First-principles data

When a two-dimensional (2D) nanosheet of Ag1 Cl6 Nb1 (at the lattice parameters of NaNbCl₆) is calculated with PBEsol, the harmonic average of the effective mass of holes over crystal directions is 1.823 m0. When PbAl2TiO6 [I-42m] (at 20 GPa) is calculated with PBEsol, the harmonic average of the effective mass of holes over crystal directions is 0.713 m0. When CdI2-type MgI2 [P-3m1] is calculated with PBE+D3(BJ), the harmonic average of the effective mass of holes over crystal directions is 0.682 m0. When Ge1 Hf2 O8 Sn1 [Cm, no. 8] is calculated with r2SCAN (remark: doubtful), the harmonic average of the effective mass of holes over crystal directions is 5.150 m0. When Al4 Ga1 N6 Y1 [Cm, no. 8] (+1.5% (100) biaxial strain) is calculated with PBE (remark: doubtful), the harmonic average of the effective mass of holes over crystal directions is 1.717 m0. When BeCd2ZnSe4 [Pm] is calculated with PBEsol, the harmonic average of the effective mass of holes over crystal directions is 0.266 m0. When O6 Pb2 Sn1 Zr1 [P4mm, no. 99] (+1% (110) biaxial strain) is calculated with PBEsol, the harmonic average of the effective mass of holes over crystal directions is 0.992 m0, the E_strain is 1.936 meV per atom and the average in-plane stress (σxx + σyy)/2 (tensile > 0) is 2.440 GPa. We ran PBEsol on a two-dimensional (2D) nanosheet of H2 O2 Zn1 (remark: doubtful) and found that its harmonic average of the effective mass of holes over crystal directions is 1.244 m0. We ran PBEsol on Mo1 O6 W1 [P4cc, no. 103] (uniaxially strained by +1.5% along [001]) (remark: doubtful) and found that its harmonic average of the effective mass of holes over crystal directions is 3.130 m0. We ran PBE on Li1 Na1 Nb1 O6 Ta1 [C2, no. 5] (-2% (100) biaxial strain) (remark: doubtful) and found that its harmonic average of the effective mass of holes over crystal directions is 1.924 m0. We ran GLLB-SC on a two-dimensional (2D) nanosheet of Mo3 O12 W1 (biaxially strained in plane by -2%) and found that its harmonic average of the effective mass of holes over crystal directions is 1.250 m0. We ran r2SCAN on Hf1 O8 Ti3 [Immm, no. 71] (+3.6% (001) biaxial strain) and found that its harmonic average of the effective mass of holes over crystal directions is 2.094 m0 and its average in-plane stress (σxx + σyy)/2 (tensile > 0) is 19.24 GPa. When HfSnGeSi3N8 [Pm] (at 3 GPa) is calculated with PBE (remark: doubtful), the harmonic average of the effective mass of holes over crystal directions is 1.523 m0. We ran LDA on K2 N2 Te1 Zn3 [P6/mmm, no. 191] and found that its harmonic average of the effective mass of holes over crystal directions is 0.544 m0. When Au1 Na1 O2 [C2/m, no. 12] is calculated with PW91 (remark: doubtful), the harmonic average of the effective mass of holes over crystal directions is 2.530 m0. When ScCu4In3O8 [C2/m] (-0.8% biaxial strain in the (001) plane) is calculated with PBE (remark: doubtful), the harmonic average of the effective mass of holes over crystal directions is 3.493 m0.